Crystal & Space group & Case & Theory & Remark & Electron work function [eV] \\
\hline
(001) VGe surface & P2$_{1}$3 & film thickness 4.8 Å & DFT (r2SCAN) & - & 4.15 \\
(10$\bar{1}$0) Sc$_{3}$IrGa$_{5}$ surface & P$\bar{6}$2m & film thickness 5.7 Å & DFT (r2SCAN) & - & 3.79 \\
(110) LaNi$_{2}$GeSb surface & P4/nmm & film thickness 8.6 Å & TM & - & 4.01 \\
(10$\bar{1}$0) Zr$_{3}$IrGa$_{5}$ surface & P$\bar{6}$2m & film thickness 17.2 Å & DFT (r2SCAN) & - & 3.59 \\
(11$\bar{2}$0) zeta-Ti$_{4}$N$_{3}$ surface & - & film thickness 5.9 Å & DFT (PBEsol) & - & 3.18 \\
TaRhP & Pnma & (010) surface, 3.7 Å film & DFT (r2SCAN) & - & 4.71 \\
(010) Hf$_{2}$CoAu surface & P2$_{1}$/m & film thickness 8.3 Å & DFT (r2SCAN) & - & 4.06 \\
(11$\bar{2}$0) Ni$_{2}$CuAl$_{5}$ surface & R3m & film thickness 5.6 Å & r2SCAN+rVV10 & - & 4.39 \\
Ti4Nb2CN5 & C2/m & (100) surface, 4.5 Å film & DFT (PBEsol) & - & 3.25 \\
(010) orthorhombic nickel germanide surface & - & film thickness 3.4 Å & DFT (r2SCAN) & - & 4.96 \\
(10$\bar{1}$0) Mg$_{3}$La$_{3}$AuIn$_{2}$ surface & P$\bar{6}$2m & film thickness 13.3 Å & HSE03 & - & 2.93 \\
(001) Au$_{5}$Zn$_{2}$ surface & C2/c & film thickness 11.0 Å & DFT (r2SCAN) & - & 4.73 \\
Au$_{2}$InSn & - & (100) film, film thickness ca. 8 Å, Miller–Bravais indices {11-20} in the hexagonal parent, Bi substitution at the outermost In positions & BEEF-vdW & - & 4.53 \\
WC-type ZrSe & P-6m2 & (11-20) surface, 15.9 Å film & DFT (PBEsol) & - & 3.45 \\
(110) LaGa$_{4}$Al surface & Cmcm & film thickness 12.9 Å & DFT (PBEsol) & - & 3.38 \\
Ta$_{2}$Rh$_{2}$In & - & (001) film, thickness ≈ 8 Å, indices referred to the ordered cell & DFT (r2SCAN) & - & 4.59 \\
HfNb2Mo & P4/mmm & (110) surface, 9.1 Å film & DFT (PBEsol) & - & 4.41 \\
BaSr4Ca8 & C2/m & (100) surface, 12.6 Å film & hybrid DFT (HSE06) & - & 2.73 \\
IrSF & - & Ni substituting for Ir in a sheet, 1 in 12 & DFT (PBEsol) & doubtful & 4.88 \\
In2PSb & Amm2 & (110) surface, 9.1 Å film & DFT (r2SCAN) & - & 4.54 \\
Pt5Ge & C2/m & (110) surface, 8.9 Å film & BEEF-vdW & - & 5.57 \\
(010) MgMnZn$_{6}$ surface & Amm2 & film thickness 12.4 Å & DFT (PBEsol) & - & 3.94 \\
(010) TaNb$_{2}$W$_{2}$Mo surface & Amm2 & film thickness 6.8 Å & r2SCAN+SOC & - & 4.75 \\
Mg5Hf3 & P4/mmm & (110) surface, 6.6 Å film & WC & - & 2.99 \\